First-principles data

We ran r2SCAN+rVV10//rev-vdW-DF2 on Al(iPr-amd)(CH3)2 adsorbed on Al/Cu-terminated η2-CuAl(001) (axes b < c < a) (iPr-amd: N,N'-diisopropylacetamidinate) (remark: the same calculation in rev-vdW-DF2 missed its lab check) and found that its adsorption energy (negative values indicate binding) is -1.31 eV and its formation energy relative to Al(s), CH4(g), NH3(g) and H2(g) is 6.34 eV.
We ran HSE06 on r2SCAN geometries on InSb (F-43m) with C replacing 6.25% of the Sb atoms (9.0×10²⁰ cm⁻³) (periodic doping, neutral charge state, lattice vectors held at pristine r2SCAN+rVV10 values, SOC off) (remark: not checked against measurements) and found that its distance of the Fermi level below the top of the valence band when as many holes are added to the undoped host's rigid bands is 0.313 eV and its density of states at E_F with the host bands unperturbed and E_F shifted to give the same hole concentration is 4.7e+21 per eV per cm³.
When HF-induced splitting of Ge(OH)F2-SiH3 (SiGe model cluster) at its Ge–Si bond under aqueous conditions (extra explicit waters: 3, etchant: 1 M, mechanism: associative) is calculated with r2SCAN-D4/SMD//B3LYP-D4 (remark: this method missed its lab check; ωB97M-V's barriers for Ge and SiGe are far above those from measured etch rates), the ΔG‡(25 °C, largest rise from reactants or any earlier minimum) is 165.4 kJ mol⁻¹ and the log₁₀(k_TST/s⁻¹) per bond (25 °C, [etchant] = 1 M) is -16.2.
When a surface Ti atom (bonded to 8 Si, and to N of the adsorbate; 0.1 Å above the adsorbate-free surface's top heavy atom) beside intact adsorbed W(NtBu)2(NMe2)2 on bare C54-phase TiSi2(001) (adsorbed at an areal density of 0.64/nm²) is calculated with r2SCAN on r2SCAN+rVV10 geometries (remark: the thin slab distorts; the surface is metastable, as it has a lower form; partly dissociated, with a bond stretched by over 18%; a bond of the surface opens), the initial-state Bader charge of Ti (no core hole) is 1.41 e and the Bader charge of Ti with the core hole (hole charge included) is 1.01 e.
When an Ta atom dissolved interstitially in amorphous Ni55W45 (geometry-optimized from the largest cavities, site average) is calculated with RPBE on r2SCAN geometries (remark: the same calculation in r2SCAN missed its lab check; a learned potential made the glass; single hops understate the barrier to diffusion), the energy barrier of the most facile single hop is 2.29 eV.
We ran r2SCAN+rVV10 on a gain peak (mostly the antisymmetric C-H stretch of CH3 bonded to N; the lower in wavenumber of 2 such) in the infrared difference spectrum (after less before, reacting groups only, field normal to the surface, 20 cm-1 line width) of the step SiMe3(NMe2) → SiMe3* + NMe2* on bare hexagonal La2O3(0001) (1.2 nm² cell) (remark: such values missed their lab check in r2SCAN+rVV10; the product may have lower forms) and found that its vibrational frequency in the harmonic approximation is 2953 cm-1.
We ran HISS on a Si dangling bond (backed by three Si, a centre of the Pb family) with added H near the interface of SiO2 on (001) silicon (at a depth of 1.0 Å in the Si from interface 1) (remark: one site in one model; shallow levels aren't counted; a lower structure may be missing) and found that its stable charge state throughout the Si band gap is 0.00 e.
When a Ga atom (bonded to 4 O at 1.82 to 1.87 Å) in In-Ga-Zn oxide (amorphous, 2:1:3 metal atomic ratio) (melt-quench model no. 3, without defects) is calculated with r2SCAN with semicore states (remark: such values missed their lab check; a learned potential made the glass), the ⁷¹Ga quadrupolar coupling constant C_Q is -15.0 MHz.
We ran optB86b-vdW on r2SCAN geometries on solute Ag atoms in rhodium aluminide (RhAl) (space group Pm-3m) (chemical-potential range limited by precipitation of the pure elements or by vacancies forming spontaneously, without other compounds as competing phases) (remark: the same calculation in r2SCAN missed its lab check) and found that its Q (V_Al mechanism, equilibrium, Rh-rich, from the most stable site) is 2.55 eV and its activation energy for Al-vacancy-mediated diffusion at equilibrium under Al-rich conditions, referenced to the most stable site is 5.30 eV.
We ran LC-ωPBE-D3(BJ)/SMD//B3LYP-D4 on hydrolytic Si–N scission mediated by aqueous NH3 in a Si(NH2)2F-N(SiH3)2 cluster representing silicon nitride (extra explicit waters: 3, etchant: 1 M, mechanism: associative) (remark: this method missed its lab check) and found that its Gibbs energy of the fifth transition state relative to the separated reactants (Si-O forms, 25 °C) is 44.6 kJ/mol, its ΔG for forming the fifth intermediate, an adduct, from the separate reactants at 25 °C is -37.5 kJ mol⁻¹, its G_rel of intermediate 6 (adduct, 25 °C, zero at isolated reactants) is 26.0 kJ mol⁻¹, its ΔG_rel(TS7) vs. separated reactants, H transfer, 25 °C is 34.1 kJ mol⁻¹, its free energy of the seventh intermediate, an adduct, with respect to the isolated reactants at 25 °C is 24.9 kJ mol⁻¹ and its Gibbs energy of the eighth transition state relative to the separated reactants (Si-N breaks, 25 °C) is 30.6 kJ/mol.
We ran r2SCAN molecular dynamics on the recoil ejection of TiO2 from the surface of bare TiN(100) + 5.6 O/nm² (16.89 eV recoil along the outward surface normal applied to TiO2 as a unit, bridging ligands included, 2 Ti-N and 2 O-Ti surface bonds, Ti 1.04 Å beneath the topmost atom, 0.71 nm² supercell, T = 0 K, single MD trajectory) and found that its TiO2 kinetic energy perpendicular to the surface at 92.36 fs is 2.16 eV and its TiO2 kinetic energy perpendicular to the surface at 117.52 fs is 1.55 eV.
We ran r²SCAN on an O atom (bonded to 2 Ga and 1 Zn; 3.03 Å from the defect) at interstitial H (charge -1; as H on metal; nearest metals Zn at 1.7 Å, Zn at 2.0 Å, In at 2.4 Å, In at 2.8 Å and Ga at 3.6 Å) in In-Ga-Zn oxide (amorphous, 2:3:1 metal atomic ratio) (remark: such values missed their lab check; a learned potential made the glass; usually not the lowest form at this charge; includes a lasting rearrangement of the glass) and found that its nuclear quadrupole coupling constant C_Q of ¹⁷O is 4.45 MHz and its EFG asymmetry parameter η is 0.76.
When an O atom (bonded to 3 In; 3.77 Å from the defect) at an O vacancy holding two H (charge 0; as two H on metals; the missing O was bonded to 3 In and 1 Ga; nearest metals In at 2.1 Å, Ga at 2.2 Å, In at 2.4 Å, In at 2.4 Å and Ga at 3.7 Å) in amorphous In-Ga-Zn oxide (In:Ga:Zn = 3:2:1) is calculated with r²SCAN (remark: not checked against measurements; a learned potential made the glass; with the core hole its sign may differ), the initial-state oxygen 1s core-electron binding energy minus its mean value in the film without defects is -0.38 eV and the initial-state contribution to the O 1s binding energy shift, referenced to the same atom with no defect present is -0.09 eV.
We ran DD-PBE0 on HSE06 geometries on the (S_Si–S_Si) defect complex in silicon (Si) (charge +1, spin 1/2, about D3d symmetry, nucleus: Si with 4 Si at 2.35 to 2.37 Å, 5.91 Å from the atom with the most spin, mean of 12 alike) (remark: probably depends on the cell's size; sensitive to the k-mesh; the isotropic part lacks core polarization) and found that its ²⁹Si isotropic hf coupling (A_xx + A_yy + A_zz)/3 is -10.5 MHz and its axial component b of the ²⁹Si hyperfine tensor (A∥ = a + 2b) is -0.36 MHz.
We ran HISS on a Si vacancy with added 4 H near the interface of Si2N2O on Si(001) (3.5 Å into the Si from interface 1) (remark: one site in one model; a nearby site is lower; a lower state of another sort isn't counted; a broken-symmetry spin state; not checked against measurements) and found that its dissociation energy into 4 free H atoms, Fermi level at the CBM of Si is 12.96 eV.
When an anatase TiO2 supercell of 16 formula units with 1 Dy substituting for Ti and 1 F for O (zero-stress geometry in Pm, lowest-energy atomic arrangement found, directions of the perfect anatase cell, taking a ≤ b) is calculated with r2SCAN+rVV10 (remark: not checked against measurements; functionals give different space groups), the a-axis lattice constant is 3.779 angstrom, the b-axis lattice constant is 3.802 angstrom, the unit-cell dimension c is 9.767 angstrom, the formula unit volume V_fu is 35.08 Å^3 and the largest cell-angle deviation Δθ_max from 90° is 0.1 deg.
When an Ru atom dissolved interstitially in amorphous Ge2As3Se5 (q = +1, average of the lowest-energy sites of the cells) is calculated with r²SCAN (remark: this method missed its lab check; a learned potential made the glass; the guest binds to a flaw of the glass in some cells), the minimum interatomic distance to Ru is 2.38 angstrom.
We ran r²SCAN on the P63mc phase of AlN incorporating 3.0×10²¹ Te atoms per cm³ in place of 6.25% of its N atoms (periodic doping, neutral charge state, lattice vectors held at pristine r2SCAN values, 3m symmetry at the dopant) (remark: not checked against measurements; the structure may be peculiar to so small a cell) and found that its ⟨d_NN⟩ around Te is 2.373 angstrom, its distance from Te to its closest neighboring atom is 2.352 angstrom, its d_max(Te–NN) is 2.434 angstrom, its shift of Te away from its nominal lattice site is 0.15 angstrom, its magnetic moment per impurity atom is 1 μB and its mean NN distance d_NN of the replaced atom (undoped host) is 1.891 angstrom.
We ran CCSD(T)//ωB97X-D3(BJ) on the gas-phase dissociation GaMe2(OAc) → GaMe(OAc) + CH3 (remark: not checked against measurements) and found that its BDE at 0 K is 3.38 eV.
When the reaction cyclo[CH(SiI2)CHCHCHCH]* → cyclo[CH(SiI)CHCHCHCH]* + I* on Si-terminated ZrSi2(021) (axes c < a < b) is calculated with rev-vdW-DF2 (remark: the saddle is mainly another motion than the bond's breaking), the I–Si distance in the transition state, breaking bond is 2.60 angstrom, the imaginary frequency of the transition state (magnitude, rigid slab) is 65 cm-1, the Bader charge on the adsorbate in the transition state (net) is -1.02 e and the ΔE_ZPE‡ for the forward reaction is -0.03 eV.
We ran r²SCAN on Li and Si co-doped wurtzite AlN (2.08% and 4.17% of cation sites, respectively) (fully relaxed, one Al45Si2LiN48 SQS, lowest unconstrained polarization switching pathway found for 48 f.u.) (remark: not checked against measurements) and found that its ferroelectric switching energy barrier is 84.3 meV per formula unit.
When La on Hf's site next to Ta on Hf's site in HfZrO4 (space group Pc) (polar orthorhombic phase, Hf and Zr in alternate (001) planes, charge -1, spin 1/2, about C1 symmetry, nucleus: La with 8 O at 2.22 to 2.96 Å, part of the defect, 3.79 Å from the atom with the most spin) is calculated with DD-PBE0 on HSE06 geometries, the atomic spin population (Voronoi partitioning) is 0.006 electrons.
We ran rev-vdW-DF2 on the band of the bend of CH bonded to two C and Ru (mixed with the Si-O stretch of OH bonded to Ru and Si; the 5th highest in wavenumber of 5 such; 6 modes per cell) at the reacting site before the step O-Ru(C5H5)* + H2O + H2O → O-Ru(OH)* + CpH + H2O (earlier: RuCp2 binds at O-H and loses Cp as CpH) on α-cristobalite SiO2(101) with a single-silanol density of 4.9 nm⁻² (1.6 nm² supercell) (remark: such values missed their lab check in r2SCAN+rVV10) and found that its harmonic vibrational frequency (intensity-weighted average) is 815 cm-1.
We ran HSE06 (partly with r2SCAN force constants) + T-matrix and Boltzmann transport on Co_i in β-silicon carbide ([defect] = 1×10²⁰ cm⁻³, q = -1, ignoring scattering from mobile carriers) (remark: the same calculation in r2SCAN missed its lab check on dopants that give free carriers; the defect's scattering is probably a little low) and found that its mean inverse phonon lifetime at 2 THz from defect-induced force-constant changes alone is 0.057 ns⁻¹, its mean inverse phonon lifetime at 3 THz from defect-induced force-constant changes alone is 0.32 ns⁻¹, its mean inverse phonon lifetime at 4 THz from defect-induced force-constant changes alone is 1.1 ns⁻¹, its mean inverse phonon lifetime at 6 THz from defect-induced force-constant changes alone is 7.0 ns⁻¹, its mean inverse phonon lifetime at 8 THz from defect-induced force-constant changes alone is 35 ns⁻¹ and its mean inverse phonon lifetime at 12 THz from defect-induced force-constant changes alone is 42 ns⁻¹.
We ran HSE on Cd on Ga's site in beta-Ga2O3 (space group C2/m) (on the Ga site with 6 O neighbours at a mean 2.00 Å, net spin 2 μB at charge +1 and 1 μB at charge 0) and found that its mass-weighted lattice relaxation ΔQ between the +1 and 0 charge states is 1.65 amu^½ Å and its largest atom displacement on changing charge state, +1/0 is 0.09 angstrom.
We ran r²SCAN on heavily sulfur-doped AlP (F-43m, 1.5×10²¹ dopant atoms/cm³ on 6.25% of the phosphorus sites) (periodic dopants in charge state q = 0, undoped lattice parameters from r2SCAN, w/o SOC) (remark: the same calculation in HSE06 missed its lab check) and found that its calculated band gap change of the undoped host at the same electron concentration in a jellium background is -0.021 eV, its m*_opt (undoped host + jellium, same electron concentration) is 0.455 mₑ and its unscreened plasma frequency of the undoped host with the same number of electrons in a jellium background is 2.15 eV.
When the elementary step HCHO* → CH2* + O* on CO-covered Mo(110) with 12.5 preadsorbed CO per nm² (1.12 nm² surface supercell) is calculated with harmonic transition-state theory on r2SCAN+rVV10//rev-vdW-DF2 (remark: the same calculation in rev-vdW-DF2 missed its lab check on clean surfaces' barriers; any barrier to entering the layer is left out), the decadic logarithm of the reactive sticking coefficient at 300 °C in the absence of blocking by the layer is -0.3.
We ran r2SCAN molecular dynamics on the recoil ejection of O from the surface of aminated monoclinic HfO2(001), with 3.8 bridging NH2 and 3.8 bridging OH per nm² (kick along the outward normal to the O atom, which has 2 O-Hf bonds to the surface and lies 1.25 Å below the highest atom, 1.06 nm² cell at 0 K, one trajectory after a recoil of 11.03 eV) and found that its local moment μ_O (within atomic spheres, t = 55.24 fs) is 1.08 μB and its local moment μ_O (within atomic spheres, t = 67.24 fs) is 1.17 μB.
We ran rev-vdW-DF2 on an ordered monolayer of the carboxylic acid C13H10O2 (R-COOH → RCOO* + ½ H2, R = biphenyl-4-yl) on pristine (110) face of RuAl (2-molecule cell, 3.19 molecules/nm²) (remark: this kind of calculation missed its lab check; r2SCAN+rVV10's magnetism here may be an artefact; such changes were mostly too negative) and found that its Φ_coated − Φ_uncoated is -0.99 eV.
We ran HSE06 on r2SCAN geometries on an O atom (bonded to 2 In and 2 Zn; 2.49 Å from the defect) at an O vacancy with one H 3.4 Å away (charge -1; as H on metal; the missing O was bonded to 3 In and 1 Zn; the metals nearest to the vacant site are Zn at 1.6 Å, In at 1.9 Å, In at 1.9 Å, In at 2.8 Å and In at 3.4 Å) in amorphous oxide of In and Zn in the atomic ratio 1:1 (remark: such values missed their lab check; a learned potential made the glass; it may ionize in a larger cell; metals trap two of the electrons, and in HSE06 such forms are almost never as stable as charge +1) and found that its nuclear quadrupole coupling constant C_Q of ¹⁷O is 3.68 MHz.
We ran HISS on N_O in sapphire (alumina) (net magnetization 0 μB (q = +1), 1 μB (q = 0)) (remark: the spin is unsure; a lower electronic state was found; one vibration describes it poorly; such values missed their lab check) and found that its Huang–Rhys factor in charge state +1, starting from the geometry of charge state 0 is 28, its effective harmonic phonon energy of the q = +1 potential energy curve in the +1/0 configuration coordinate diagram is 76 meV, its Huang–Rhys factor in charge state 0, starting from the geometry of charge state +1 is 100, its effective harmonic phonon energy of the q = 0 potential energy curve in the +1/0 configuration coordinate diagram is 55 meV and its luminescence band width at 0 K for capture of an electron by the defect with charge +1 is 1.34 eV.
We ran PBEsol on HSE06 geometries on Mn_Al in aluminum nitride (AlN) (charge +2, spin 1, about C3v symmetry, nucleus: N with 1 Mn at 1.81 Å and 3 Al at 1.97 to 1.98 Å, 1.81 Å from the atom with the most spin) and found that its ¹⁴N isotropic hyperfine coupling constant is -1.64 MHz, its dipolar hyperfine coupling T of ¹⁴N (A∥ = A_iso + 2T) is -1.60 MHz, its ¹⁴N nuclear quadrupole coupling constant is 1.48 MHz and its atomic spin population (Voronoi partitioning) is 0.037 electrons.